bare (110) face of molybdenum, reaction Mo(CO)6 → Mo(CO)5* + CO* at a full inhibitor layer of ethanethiol (bound by EtSH → C2H5S* + ½ H2; 5.9 per nm²), less one molecule per cell,, lateral cell area: 1.54 nm² by optB88-vdW//r²SCAN+rVV10 (remark: not checked against measurements; the inhibitors move aside, over an unknown barrier) => reaction energy (from the separated reactants to the adsorbed products) -1.15 eV
Rh(PF3)4* decomposition to Rh(PF3)3* + PF3* on an Si-terminated MnP-type RhSi(011) slab with axes labelled so that b < a < c by optB88-vdW//rev-vdW-DF2 (remark: this method puts whole depositions too far uphill) => reaction energy (each species adsorbed separately) -1.67 eV
elementary step CCHCHCCHC(C)O* + * → CCHCHCCHCO* + C* on Rh(211) by RPBE//rev-vdW-DF2 (remark: not checked against measurements) => reaction energy (each species adsorbed separately) -0.58 eV
surface reaction RuCl2(CO)3(ads) + Al(ads) → RuCl(CO)3(ads) + AlCl(ads) on Ru(0001) by r²SCAN+rVV10//rev-vdW-DF2 (remark: this method puts whole depositions too far uphill) => reaction energy (each species adsorbed separately) -1.11 eV
loss of one B atom from adsorbed BBB to the Al/Sc-terminated Al3Sc(111) surface, leaving B2* and B* by r²SCAN+rVV10//rev-vdW-DF2 (remark: not checked against measurements; the surface itself rearranges; an adsorbed atom has sunk below the surface) => reaction energy (each species adsorbed separately) -0.78 eV
amorphous Al2O3 with 7.2 OH per nm², reaction MoOF4 → MoOF3* + F* at a full inhibitor layer of bis(dimethylamino)dimethylsilane (bound by SiMe2(NMe2)2 + H* → SiC4H12N* + C2H7N; 1.8 per nm²), 1.11 nm² cell by rev-vdW-DF2//r²SCAN+rVV10 (remark: not checked against measurements; one patch of a glass that a learned potential made; the slab has a lower form) => reaction energy (from the separated reactants to the adsorbed products) -1.09 eV
the reaction Al(N(CH3)2)(acac)* → Al(N(CH3)2)* + acac* on Al/Co-terminated CoAl(110), acac: acetylacetonate by rev-vdW-DF2 (remark: this method puts whole depositions too far uphill) => reaction energy (each species adsorbed separately) 0.62 eV
clean SrO-terminated (001) surface of tetragonal SrTiO3, etch step *OH + *OH → *O + H2O(g) (H2O forming from OH and a neighbouring OH; once the site has reacted with 2 HF), lateral cell area of 1.21 nm² by rev-vdW-DF2//r²SCAN+rVV10 (remark: not checked against measurements; the initial surface may have a lower form) => reaction energy (to the separated products) 1.84 eV, reaction energy (to the adsorbed products, before desorption) 0.85 eV
bare TiN(100), reaction phenol → OPh* + H* (by O-H scission, with the H going to the surface's N), 1.16 nm² cell by optB88-vdW//r²SCAN+rVV10 (remark: not checked against measurements) => reaction energy (from the separated reactants to the adsorbed products) -1.29 eV
WO2F(a) → WOF(a) + O(a) on the W(110) facet by RPBE//rev-vdW-DF2 (remark: this method puts whole depositions too far uphill) => reaction energy (each species adsorbed separately) -0.77 eV
dissociation step O2(a) → 2 O(a) over Ir(111) with an acac surface density of 1.9 nm⁻², 1.61 nm² cell, acac: acetylacetonate by rev-vdW-DF2 (remark: not checked against measurements; an adsorbed state may be short-lived) => reaction energy (each species adsorbed separately) -2.10 eV
a-Si3N4 with 4.3 NH2/nm² and 4.3 NH/nm², reaction [C2H3O2]* + Hf(NO3)4 → NO3* + [C2H3O2]Hf(NO3)3 at a full inhibitor layer of acetic acid (bound by AcOH + NH2* → C2H3O2* + NH3; 4.3 per nm²), less one molecule per cell,, lateral cell area: 1.16 nm² by rev-vdW-DF2//r²SCAN+rVV10 (remark: not checked against measurements; its edge-sharing tetrahedra may be unusually reactive; one patch of a glass that a learned potential made; the slab has a lower form) => reaction energy (from the separated reactants to the adsorbed products) -0.60 eV, reaction energy (from the separated reactants to the separated products) 0.01 eV
CH3CH2CH2(ads) → CH3CH2CH(ads) + H(ads) on Si-terminated tetragonal MoSi2(112) by rev-vdW-DF2 (remark: not checked against measurements) => reaction energy (each species adsorbed separately) 0.39 eV
OH-terminated amorphous SiO2 (4.1 OH nm⁻²), reaction OH* + pyrrole → NC4H4* + H2O, lateral cell area: 1.45 nm² by r²SCAN+rVV10 (remark: not checked against measurements; one patch of a glass that a learned potential made; the slab has a lower form) => reaction energy (from the separated reactants to the adsorbed products) 0.35 eV, reaction energy (from the separated reactants to the separated products) 0.58 eV, desorption energy of the gaseous product 0.23 eV
otherwise clean Si(001)-2×1, reaction In(CH3)2* → InCH3* + CH3* (decomposition of an adsorbed fragment; the group's CH3 moves to a surface Si atom that is three or more bonds from its site, and its In atom bonds to a surface Si atom that is two bonds from its site) at the two atoms of one dimer (Si-In(CH3)2 and Si-CH3), 2.36 nm² cell by HSE06-D3(BJ)//r²SCAN+rVV10 (remark: not checked against measurements; the path was followed in a higher electronic state; the surface rearranged as it relaxed) => reaction energy -1.43 eV
bare (111) face of copper, reaction MeSH → CH3S* + H* (by C-H scission; MeSH = methanethiol), lateral cell area: 0.88 nm² by RPBE//r²SCAN+rVV10 (remark: not checked against measurements) => reaction energy (from the separated reactants to the adsorbed products) 1.04 eV